Compound & Space group & Method & Remark & Alloy formation enthalpy from the I4mm parent compounds BaAg$_{3}$In and BaCu$_{3}$In [meV atom⁻¹] \\
\hline
tetragonal InAgCu$_{2}$Ba & I4mm & PBEsol & doubtful: the cell and its end members may not have kept one structure & 1.701 \\